First-principles data

transition-state theory on ωB97M-V//r²SCAN+rVV10 predicts that the reaction O-[C3H9Si]* + MoOF4 → O-MoOF3* + [C3H9Si]F at a full inhibitor layer of (dimethylamino)trimethylsilane (bound by SiMe3(NMe2) + H* → SiC3H9* + C2H7N; 2.8 per nm²) on amorphous SiO2 surface bearing 4.1 OH groups per nm² (in-plane cell area 1.45 nm², pressure of the gas 10 Pa) (remark: not checked against measurements; one patch of a glass that a learned potential made; the separated products may be too high; the slab has a lower form; with estimated vibrations) has an activation energy from the local Arrhenius slope for gaseous product desorption at 400 °C of 0.88 eV and a log10 of the desorption rate constant of the gaseous product in s⁻¹ at 400 °C of 12.4.